| formula | symmetry | functional | result |
|---|---|---|---|
| CaAgScSe3 | P2_1/m, no. 11 | r²SCAN | average ħω_LO 29 meV |
| Ti3GaN | Cmcm, no. 63 | r²SCAN | resistivity temperature coefficient α at room temperature 0.41 % per K; resistivity ρ at T = 77 K 2.7 μΩ cm; 300 K resistivity of a 8 nm line along the most conductive of the three axes 21 μΩ cm; current-weighted MFP at room temperature 4.6 nm; Drude lifetime τ_D at room temperature 12 fs; κ_el at room temperature from the Wiedemann–Franz relation 24 W m⁻¹ K⁻¹ |
| V6Si5 | Ibam, no. 72 | r²SCAN | F_vib including zero-point energy at 50 K 54 meV per atom; F_vib including zero-point energy at 100 K 53 meV per atom; F_vib including zero-point energy at 200 K 45 meV per atom; F_vib including zero-point energy at 298 K 28 meV per atom; F_vib including zero-point energy at 600 K -63 meV per atom; F_vib including zero-point energy at 1000 K -240 meV per atom |
| La3Os2O10 | C2/m | r²SCAN | phonon cutoff frequency 759 cm^-1; arithmetic mean of the phonon frequencies 335 cm^-1; Θ_D from the first moment of the phonon DOS 642 K; largest phonon DOS gap 0 cm^-1; ZPVE 62.3 meV per atom; specific heat at constant volume at 298 K 0.306 J/(g K) |